Calculated properties

r2SCAN+rVV10 run on Bi₂ScRbCs₂ (space group Ibam, orthorhombic) finished: Bi 6s orbital occupancy per atom = 1.8, barycentre of the filled part of the Bi 6s band referenced to the valence band edge Ev = -9.73 eV, Bi 6p orbital occupancy per atom = 4.5, barycentre of the filled part of the Bi 6p band referenced to the valence band edge Ev = -1.12 eV
r2SCAN+rVV10 run on Co(BC4N4)2·2H2O (space group C2) finished: Co 3d orbital occupancy per atom = 7.2, barycentre of the filled part of the Co 3d band referenced to the valence band edge Ev = -1.94 eV, B 2p orbital occupancy per atom = 2.3, barycentre of the filled part of the B 2p band referenced to the valence band edge Ev = -7.56 eV, C 2p orbital occupancy per atom = 2.3, barycentre of the filled part of the C 2p band referenced to the valence band edge Ev = -4.49 eV
r²SCAN run on YMgPdGa (space group F-43m) finished: Y 4d orbital occupancy per atom = 2.4, DOS-weighted average of E − EF over occupied Y 4d states = -2.18 eV, Pd 4d orbital occupancy per atom = 9.4, DOS-weighted average of E − EF over occupied Pd 4d states = -2.95 eV, Ga 4s orbital occupancy per atom = 1.3, DOS-weighted average of E − EF over occupied Ga 4s states = -6.23 eV
r2SCAN+rVV10 run on TlUSe3 (space group C2/m) finished: Tl 6s orbital occupancy per atom = 1.9, barycentre of the filled part of the Tl 6s band referenced to the valence band edge Ev = -4.49 eV, Tl 6p orbital occupancy per atom = 0.9, U 6d orbital occupancy per atom = 2.6, U 5f orbital occupancy per atom = 2.8, barycentre of the filled part of the U 5f band referenced to the valence band edge Ev = -1.15 eV
r²SCAN run on HfMgNa₂O₄ (space group P2/m, monoclinic) finished: Hf 5d orbital occupancy per atom = 1.8, barycentre of the filled part of the Hf 5d band referenced to the valence band edge Ev = -2.98 eV, O 2p orbital occupancy per atom = 5.2, barycentre of the filled part of the O 2p band referenced to the valence band edge Ev = -1.72 eV
r²SCAN run on Rh2SnBi (space group P-6m2) finished: Bi 6s orbital occupancy per atom = 1.7, DOS-weighted average of E − EF over occupied Bi 6s states = -11.53 eV, Bi 6p orbital occupancy per atom = 3.0, DOS-weighted average of E − EF over occupied Bi 6p states = -3.71 eV
r²SCAN run on GaAg₂SrF₈ (space group P2/m, monoclinic) finished: Ag 4d orbital occupancy per atom = 9.6, barycentre of the filled part of the Ag 4d band referenced to the valence band edge Ev = -1.64 eV, Ga 4s orbital occupancy per atom = 0.4, barycentre of the filled part of the Ga 4s band referenced to the valence band edge Ev = -6.72 eV, Ga 4p orbital occupancy per atom = 0.5, barycentre of the filled part of the Ga 4p band referenced to the valence band edge Ev = -4.76 eV
r2SCAN+rVV10 run on C₆H₁₀Cl₂N₄ (space group P2₁/c, monoclinic) finished: Cl 3p orbital occupancy per atom = 5.7, barycentre of the filled part of the Cl 3p band referenced to the valence band edge Ev = -1.43 eV
r2SCAN+rVV10 run on AuAsSe (space group P21/c) finished: Se 4p orbital occupancy per atom = 4.4, barycentre of the filled part of the Se 4p band referenced to the valence band edge Ev = -3.52 eV
r²SCAN run on ordered Ag₂Te₀.₇₅Se₀.₂₅ (space group P1, triclinic) finished: Ag 4d orbital occupancy per atom = 9.9, barycentre of the filled part of the Ag 4d band referenced to the valence band edge Ev = -4.32 eV, Te 5s orbital occupancy per atom = 1.8, barycentre of the filled part of the Te 5s band referenced to the valence band edge Ev = -11.45 eV, Te 5p orbital occupancy per atom = 4.7, barycentre of the filled part of the Te 5p band referenced to the valence band edge Ev = -2.82 eV
r2SCAN+rVV10 run on PbEu2SnTe4 (space group P4/mmm) finished: Sn 5s orbital occupancy per atom = 1.9, barycentre of the filled part of the Sn 5s band referenced to the valence band edge Ev = -6.67 eV, Sn 5p orbital occupancy per atom = 1.9, Te 5s orbital occupancy per atom = 1.7, barycentre of the filled part of the Te 5s band referenced to the valence band edge Ev = -11.67 eV, Te 5p orbital occupancy per atom = 4.5
r²SCAN run on CsKC4N6 (space group C2/c) finished: Cs 5p orbital occupancy per atom = 6.0, barycentre of the filled part of the Cs 5p band referenced to the valence band edge Ev = -6.53 eV, K 3p orbital occupancy per atom = 6.0, barycentre of the filled part of the K 3p band referenced to the valence band edge Ev = -11.70 eV, C 2p orbital occupancy per atom = 2.2, barycentre of the filled part of the C 2p band referenced to the valence band edge Ev = -4.42 eV
r2SCAN+rVV10 run on C₂₀H₂₀Cu₅N₆O₁₄ (space group P1̄, triclinic) finished: Cu 3d orbital occupancy per atom = 9.2, barycentre of the filled part of the Cu 3d band referenced to the valence band edge Ev = -2.22 eV, C 2p orbital occupancy per atom = 2.6, barycentre of the filled part of the C 2p band referenced to the valence band edge Ev = -5.46 eV, O 2p orbital occupancy per atom = 4.9, barycentre of the filled part of the O 2p band referenced to the valence band edge Ev = -4.21 eV
r²SCAN run on Zn₂AgLa₃ (space group P4/mmm, tetragonal) finished: La 5d orbital occupancy per atom = 2.5, DOS-weighted average of E − EF over occupied La 5d states = -1.53 eV, La 4f orbital occupancy per atom = 0.1, DOS-weighted average of E − EF over occupied La 4f states = -1.08 eV, Ag 4d orbital occupancy per atom = 9.7, DOS-weighted average of E − EF over occupied Ag 4d states = -5.02 eV
r²SCAN run on Li3SbS4 (space group I-42m) finished: Sb 5s orbital occupancy per atom = 1.3, barycentre of the filled part of the Sb 5s band referenced to the valence band edge Ev = -9.99 eV, Sb 5p orbital occupancy per atom = 2.4, S 3p orbital occupancy per atom = 4.9, barycentre of the filled part of the S 3p band referenced to the valence band edge Ev = -1.31 eV
r²SCAN run on Pt₂PdNi (space group P4/mmm, tetragonal) finished: Ni 3d orbital occupancy per atom = 8.7, DOS-weighted average of E − EF over occupied Ni 3d states = -2.34 eV, Pd 4d orbital occupancy per atom = 9.3, DOS-weighted average of E − EF over occupied Pd 4d states = -2.70 eV, Pt 5d orbital occupancy per atom = 9.0, DOS-weighted average of E − EF over occupied Pt 5d states = -3.40 eV
r²SCAN run on NiZr₄Si (space group I422, tetragonal) finished: Zr 4d orbital occupancy per atom = 3.1, DOS-weighted average of E − EF over occupied Zr 4d states = -1.52 eV, Ni 3d orbital occupancy per atom = 8.8, DOS-weighted average of E − EF over occupied Ni 3d states = -2.27 eV, Si 3p orbital occupancy per atom = 3.1, DOS-weighted average of E − EF over occupied Si 3p states = -2.87 eV
r2SCAN+rVV10 run on InRbI₃ (space group P1̄, triclinic) finished: Rb 4p orbital occupancy per atom = 6.0, barycentre of the filled part of the Rb 4p band referenced to the valence band edge Ev = -10.23 eV, In 5s orbital occupancy per atom = 1.1, barycentre of the filled part of the In 5s band referenced to the valence band edge Ev = -5.08 eV, In 5p orbital occupancy per atom = 1.7, I 5p orbital occupancy per atom = 5.4
r2SCAN+rVV10 run on CsSCN (space group Pnma, orthorhombic) finished: S 3p orbital occupancy per atom = 4.4, barycentre of the filled part of the S 3p band referenced to the valence band edge Ev = -1.66 eV
r2SCAN+rVV10 run on PbNa₂GeBr₆ (space group R3, rhombohedral) finished: Br 4p orbital occupancy per atom = 5.5, barycentre of the filled part of the Br 4p band referenced to the valence band edge Ev = -2.32 eV
r²SCAN run on Al₂GaAg₃ (space group P2₁/m, monoclinic) finished: Ag 4d orbital occupancy per atom = 9.8, DOS-weighted average of E − EF over occupied Ag 4d states = -5.71 eV, Ga 4s orbital occupancy per atom = 1.3, DOS-weighted average of E − EF over occupied Ga 4s states = -6.41 eV, Ga 4p orbital occupancy per atom = 2.4, DOS-weighted average of E − EF over occupied Ga 4p states = -4.01 eV
r²SCAN run on Zn₅Ca (space group Cmcm, orthorhombic) finished: Zn 3d orbital occupancy per atom = 10, DOS-weighted average of E − EF over occupied Zn 3d states = -7.63 eV
r²SCAN run on NbTa₄Zr (space group P3̄m1, trigonal) finished: Zr 4d orbital occupancy per atom = 3.2, DOS-weighted average of E − EF over occupied Zr 4d states = -1.67 eV, Ta 5d orbital occupancy per atom = 4.0, DOS-weighted average of E − EF over occupied Ta 5d states = -1.59 eV, Nb 4d orbital occupancy per atom = 4.3, DOS-weighted average of E − EF over occupied Nb 4d states = -1.60 eV
r²SCAN run on TiAcCsO₄ (space group P2₁/m, monoclinic) finished: Ti 3d orbital occupancy per atom = 2.1, barycentre of the filled part of the Ti 3d band referenced to the valence band edge Ev = -1.80 eV, O 2p orbital occupancy per atom = 4.9, barycentre of the filled part of the O 2p band referenced to the valence band edge Ev = -1.21 eV
r²SCAN run on PtIr₂La₆ (space group P3̄1m, trigonal) finished: La 5d orbital occupancy per atom = 2.0, DOS-weighted average of E − EF over occupied La 5d states = -2.13 eV, La 4f orbital occupancy per atom = 0.2, DOS-weighted average of E − EF over occupied La 4f states = -2.38 eV, Ir 5d orbital occupancy per atom = 8.0, DOS-weighted average of E − EF over occupied Ir 5d states = -2.96 eV
r2SCAN+U run on ZnV₂O₉P₂ (space group Pnma, orthorhombic) finished: O 2p orbital occupancy per atom = 5.0, barycentre of the filled part of the O 2p band referenced to the valence band edge Ev = -4.93 eV
r2SCAN+rVV10 run on C₁₄H₁₄F₂N₂NiO₁₀S₂ (space group P1̄, triclinic) finished: N 2p orbital occupancy per atom = 3.8, barycentre of the filled part of the N 2p band referenced to the valence band edge Ev = -3.92 eV, H 1s orbital occupancy per atom = 0.5, barycentre of the filled part of the H 1s band referenced to the valence band edge Ev = -6.90 eV, Ni 3d orbital occupancy per atom = 8.3, barycentre of the filled part of the Ni 3d band referenced to the valence band edge Ev = -1.24 eV
r2SCAN+rVV10 run on Mo₆LaTe₈ (space group R3̄, rhombohedral) finished: La 5d orbital occupancy per atom = 1.9, La 4f orbital occupancy per atom = 0.2, DOS-weighted average of E − EF over occupied La 4f states = -1.93 eV, Mo 4d orbital occupancy per atom = 5.3, DOS-weighted average of E − EF over occupied Mo 4d states = -2.43 eV, Te 5s orbital occupancy per atom = 1.7
r2SCAN+U run on CoP₃O₉ (space group Pccn, orthorhombic) finished: Co 3d orbital occupancy per atom = 6.7, barycentre of the filled part of the Co 3d band referenced to the valence band edge Ev = -4.73 eV, P 3p orbital occupancy per atom = 1.1, barycentre of the filled part of the P 3p band referenced to the valence band edge Ev = -5.86 eV, O 2p orbital occupancy per atom = 5.0, barycentre of the filled part of the O 2p band referenced to the valence band edge Ev = -3.04 eV
r2SCAN+U run on PuYPbO₆ (space group P3̄1c, trigonal) finished: Pu 6d orbital occupancy per atom = 1.6, barycentre of the filled part of the Pu 6d band referenced to the valence band edge Ev = -3.64 eV, Pu 5f orbital occupancy per atom = 4.7, barycentre of the filled part of the Pu 5f band referenced to the valence band edge Ev = -2.24 eV, O 2p orbital occupancy per atom = 4.6, barycentre of the filled part of the O 2p band referenced to the valence band edge Ev = -2.46 eV
r²SCAN run on WSb2S (space group C2/m) finished: S 3p orbital occupancy per atom = 4.3, DOS-weighted average of E − EF over occupied S 3p states = -4.75 eV
r2SCAN+rVV10 run on C20H8Br2O2 (space group P21/c) finished: Br 4p orbital occupancy per atom = 5.0, barycentre of the filled part of the Br 4p band referenced to the valence band edge Ev = -2.78 eV